Computed values

Q: What does DFT-PBE give for Zn3PI3 (R3m)?
A: The magnetization M is 0.00 μB/atom.

Task: estimate the DFT (r2SCAN) result for K3Sm(BO3)2 (Pnma) (remark: 4f levels left out).
Answer: calculated minimum direct band gap 4.12 eV

Task: estimate the r2SCAN, averaged at 300 K result for indium(III) sulfide (In2S3) (R3m).
Answer: mean hole effective mass mh* 2.09 mₑ

Q: What does TASK give for SrTeO3 (R3c)?
A: The calculated min. direct gap minus Eg (TASK mGGA) is 0.05 eV.

Q: What does G0W0@r2SCAN give for GaBr2O4(ClO2) (P21)?
A: The lowest direct Eg^QP (G0W0 from r2SCAN) is 5.18 eV and the direct QP gap minus fundamental QP gap (G_0W_0 from r2SCAN) is 0.09 eV.

Task: estimate the a calculation of effective masses (r2SCAN on HSE06's structure, without spin-orbit coupling) result for CdSnTeO6 (R3).
Answer: mean hole effective mass mh* 8.34 mₑ, electron effective mass for density of states calculations 0.31 mₑ, m*e along the lightest axis 0.30 mₑ, electron effective mass in the heaviest direction 0.34 mₑ, CB to CB+1 separation ΔE at the CBM k-point 4.23 eV and hole DOS mass 19.72 mₑ

Task: estimate the r2SCAN's bands fitted to HSE06's (with spin-orbit coupling) result for Ge2SbP3 (Pnma) (temperature: 300, bands: hse06, carriers: holes, doping: 19).
Answer: band gap used in the calculation (HSE06 with spin-orbit coupling) 1.87 eV

Task: estimate the DFT (r2SCAN) result for SnGeSe2 (R3m).
Answer: magnetization M 0.00 μB/atom

Q: What does DFT (r2SCAN) give for TaW4SiB2 (I4/mcm)?
A: The ρ is 15.62 g cm⁻³, the E_hull (compound itself excluded from the hull) is 30 meV per atom, the cohesive energy of the solid is 7.47 eV atom⁻¹ and the DOS at EF is 0.47 per eV per atom.

Task: estimate the r2SCAN, harmonic result for CaScTcH6 (F-43m).
Answer: r2SCAN frequency of the lowest optical mode at Γ (negative values denote imaginary frequencies) 135 1/cm, r2SCAN maximum zone-center phonon frequency without the nonanalytic correction 1823 1/cm, r2SCAN frequency of the softest cell-doubling mode (imaginary shown as negative) 91 1/cm, r²SCAN minimum phonon frequency (negative if imaginary, otherwise set to 0) 0 1/cm, highest phonon frequency calculated with r2SCAN 1824 1/cm and first moment of the normalized r2SCAN phonon density of states 738 1/cm

Q: What does r2SCAN+rVV10 give for intermetallic Sr2Pd2Cd (Immm)?
A: The formation energy per atom is -0.59 eV atom⁻¹.

Q: What does hybrid DFT (HSE06) give for Pb2(BO3)I (P321)?
A: The calculated bandgap energy is 3.88 eV.

Task: estimate the r2SCAN+rVV10, harmonic result for Ca2SbI (R-3m).
Answer: single-axis r.m.s. atomic displacement √⟨u²⟩ of Sb at T = 298 K (r2SCAN with van der Waals correction) 0.114 angstrom

Task: estimate the DFT (r2SCAN) result for intermetallic LiMgGa (P-3m1).
Answer: average volume per atom 17.7 A^3/atom

Task: estimate the hybrid DFT (HSE06) result for Ba2Cd2SbAs2 (C2/m).
Answer: calculated bandgap energy 0.60 eV

Q: What does hybrid DFT (HSE06) give for germylrubidium (RbGeH3) (R3m)?
A: The calculated minimum direct band gap is 2.79 eV.

Q: What does r2SCAN+rVV10 give for LiInSiTe4 (I-4)?
A: The ρ is 4.72 g cm⁻³, the E_hull (compound itself excluded from the hull) is 21 meV per atom and the cohesive energy of the solid is 3.18 eV atom⁻¹.

Q: What does hybrid DFT (HSE06) give for the sodium thallium arsenide Na2TlAs (Fm-3m)?
A: The calculated minimum direct band gap is 0.44 eV.

Q: What does DFT-PBEsol give for intermetallic LaPtAu (Pnma)?
A: The formation energy per atom is -0.91 eV atom⁻¹.

Q: What does r2SCAN+rVV10 give for CdTi(BO3)2 (P-31c)?
A: The magnetization M is 0.00 μB/atom.

Q: What does DFT (r2SCAN) give for GaAsP2O8 (P1)?
A: The average volume per atom is 13.8 A^3/atom.

Task: estimate the r2SCAN+rVV10 result for tin disulfide (SnS2) (I4_1/amd).
Answer: ρ 4.11 g cm⁻³ and cohesive energy of the solid 3.51 eV atom⁻¹
In the lab, SnS2 (P-3m1) shows a cohesive energy of 3.49 eV per atom (heats of formation). In the lab, SnS2 (hexagonal, P-3m1) shows a density of 4.5 g/cm³.

Task: estimate the PBE, for the best-conducting or the mean polarisation result for Ba3CdIn2 (P-3m1) (wavelength: 633, thickness: 10).
Answer: lowest plasmon energy (best-conducting or mean polarization) 8.30 eV

Q: What does BEEF-vdW give for intermetallic TiRe2Al (Fm-3m)?
A: The ρ is 12.54 g cm⁻³ and the DOS at EF is 1.23 per eV per atom.